Simulation summary

Calculations on an intermediate complex in the ligand exchange TaI5 + TiCl4 → TaClI4 + TiCl3I in the gas phase (2S+1 = 1, both reactant-side and product-side bonds present) with ωB97X-D3(BJ) yield a scissile Ta–I bond distance of 2.79 Å, a MBO of the Ta–I bond that breaks in the reaction of 0.78, a scissile Ti–Cl bond distance of 2.56 Å, a MBO of the Ti–Cl bond that breaks in the reaction of 0.47, a r_Ta–Cl (bond formed during the reaction) of 2.45 Å and a Mayer bond order of the new Ta–Cl bond made by the reaction of 0.74.